Simulation summary

crystal  case  functional  nearest-neighbor Mo-F distance (charge state +4) [Å]  nearest-neighbor Mo-F distance (charge state +3) [Å]  nearest-neighbor Mo-F distance (charge state +2) [Å]  nearest-neighbor Mo-F distance (charge state +1) [Å]  nearest-neighbor Mo-F distance (charge state 0) [Å]  nearest-neighbor Mo-F distance (charge state -1) [Å]
rhombohedral AlF3  Mo interstitial defect  HSE06  1.95  2.04  2.05  2.11  2.03  2.08